An H atom (of a hydroxyl; nearest O at 0.973 and 2.14 Å; its O has Ga at 1.89 Å (which has 4 O), Zn at 2.02 Å (4 O)) at interstitial H (charge +1; as a hydroxyl; nearest metals Ga at 2.4 Å, Zn at 2.5 Å, Ga at 2.7 Å, Ga at 3.4 Å and Zn at 3.5 Å) in amorphous InGaZnO4 of low density (5.24 g/cm³) was studied in LAK on r²SCAN geometries (remark: such values missed their lab check, which had only other elements; a learned potential made the glass), where its ²H quadrupolar coupling constant (C_Q) equals 0.274 MHz and its electric field gradient asymmetry parameter equals 0.07.